[PET-OMat-S (machine-learned potential)] La2BaO4 (Fd-3m, #227): vL (polycrystal) = 4.652 km/s, transverse elastic wave velocity in the polycrystal = 2.123 km/s, Debye temperature ΘD from the average sound velocity = 258.6 K
[PBEsol] In2ScYN4 (R3m, #160), -3% [0001] uniaxial strain: elastic strain energy = 10.76 meV per atom, axial stress under uniaxial loading (tensile positive) = -8.883 GPa
[evGW@r2SCAN] Zn2MgTe3 (P31m, #157): calculated bandgap = 2.9 eV
[PET-OMat-S (machine-learned potential)] TaTiVN3 (P3): formation energy from the elements = -1.2 eV/atom